First-principles data

With GGA-PBEsol, we obtain for the (100) facet of tetragonal Zn2CdS2Se (I-4m2, No. 119) (7.9 Å thick) a surface energy of 0.44 J/m2.